SbAs₃Ag₄Se₈ (space group R3̄m) | r²SCAN+D3(BJ) | density of states within about 0.4 eV of the Fermi level: 0.137 states/eV per atom